Within DFT-r2SCAN, a F-on-O substitution (FO) (next to 1 Sc and 2 Ta) in scandium tantalate [I-4m2, #119] (F doping level: 12.5%) (remark: doubtful) is found to have a net spin moment of the cell of 0.279 μB and a largest spin moment on one atom of 0.109 μB.
The (010) surface of Ga2AlAs3 [Imm2] (18.3 Å film) was studied in r²SCAN+D3(BJ), where its ionization energy equals 5.38 eV.
V substituting for Zr in ZrTi3N4 [Pm-3m] (1 in 4) was studied in DFT-r2SCAN, where its substitution energy equals 1.01 eV.
The (010) surface of WMo2AlN4 [Cm] (6.2 Å film) was studied in DFT-PBE, where its electron affinity equals 4.11 eV.
A neutral Hf vacancy defect (VHf) in Hf3TiN4 [Pm-3m, #221] (32-atom supercell) was studied in DFT (LDA), where its density of states within about 0.4 eV of the Fermi level equals 0.352 states/eV per atom.
Within DFT-PBEsol, delta-tungsten mononitride [P-6m2, #187] is found to have a density of states within about 0.2 eV of the Fermi level of 0.492 states/eV per atom and a mean Fermi velocity of 7.332 10⁵ m/s.
A neutral As vacancy defect (VAs) (next to 3 Al and 1 In) in InAlPAs [R3m, #160] (32-atom supercell) was studied in DFT-PBE (remark: doubtful: the moment doesn't fit the electron count, so bands are partly filled on this k-mesh), where its theoretical gap between filled and empty levels equals 0.000 eV.
Within DFT-PBE, the (100) surface of LaSH [P4/nmm] (8.1 Å film) is found to have a surface energy of 0.87 J/m².
Within HSE06@PBE, the GaAlN2 (11-20) surface [P3m1, #156] (4.8 Å thick layer) is found to have a theoretical smallest direct gap of 2.697 eV.
the bcc iron (001) surface [Im-3m, #229] (21.3 Å thick layer) was studied in DFT-PBE, where its magnetic moment equals 2.42 μB per atom.
the tantalum pentoxide (010) surface [Cmmm, #65] (19.5 Å thick layer) was studied in DFT-PBEsol, where its surface energy equals 0.74 J/m².
LaYAl2O6 [R32, #155] was studied in LAK, where its volume equals 10.8 Å³ per atom.
the Li2SnN2 (10-11) surface [P-3m1, #164] (10.1 Å thick layer) was studied in DFT-PBEsol (remark: doubtful: it includes the strain energy of another functional's geometry), where its surface energy equals 0.87 J/m².
Experimentally, the (110) surface of GaAs (F-43m) has an electron affinity of 4.07 eV (single crystal, (110) face, photoelectric threshold minus gap). Within DFT-r2SCAN, the gallium arsenide (110) surface (4.0 Å thick layer) is found to have an electron affinity of 3.59 eV.
Within DFT-PBEsol, the (11-20) surface of Ga5P3As2 [R3m] (3.9 Å film) is found to have a surface energy of 0.62 J/m².
GaAl4PAs4 [R3m] was studied in PET-OMAD-S (machine-learned potential), where its volume equals 22.3 Å³ per atom.
Al8C3SiGe2 [Cm] was studied in DFT-PBE, where its density equals 3.108 g/cm³, its mean distance to the nearest neighbour equals 2.165 Å, its lattice constant a equals 19.05 Å, its lattice constant b equals 3.167 Å, its lattice constant c equals 7.569 Å and its β of the conventional cell equals 95.75 °.
Within DFT (LDA), neutral H in an interstitial position (H(i)) in Mg6SiGe2 [Immm, #71] (36-atom supercell) is found to have a theoretical widest gap near the Fermi level of 0.225 eV and a theoretical gap between filled and empty levels of 0.000 eV.
In experiments on InN (P63mc), the band gap is 0.67 eV (direct). Within HSEsol, wurtzite InN [P63mc] is found to have a theoretical band gap of 0.51 eV.
Experimentally, the (110) surface of InSb (F-43m) has an electron affinity of 4.59 eV (single crystal, (110) face, photoelectric threshold minus gap). The (110) surface of zinc-blende InSb [F-43m] (13.8 Å film) was studied in DFT-HSE06, where its electron affinity equals 3.72 eV.
CuAu-ordered AlGaAs2 [P-4m2] was studied in GFN1-xTB (tight binding), where its highest zone-centre vibration of the computed cell equals 329.2 cm⁻¹ and its energy of mixing from GaAs and AlAs in the F-43m structure equals -30.03 meV/atom.
Within revPBE, neutral antisite C on the Si sublattice (CSi) (site 1 of 3) in moissanite-6H (silicon carbide) (C-rich environment, 48 atoms per supercell) (remark: doubtful: it includes the strain energy of another functional's geometry) is found to have a formation energy of 2.71 eV.
Within PET-OMat-S (machine-learned potential), a Sb-on-Ge substitution (SbGe) (site 5 of 7) in SiGe7 [P3m1, #156] (substituted fraction x = 1/28) is found to have a substitution energy of 0.49 eV.
Within DFT-r2SCAN, HfTiW2O8 [P1, #1] is found to have a density of states within about 0.4 eV of the Fermi level of 0.436 states/eV per atom and an energy of mixing from HfWO4 and TiWO4 in the Pc structure of 2.966 meV/atom.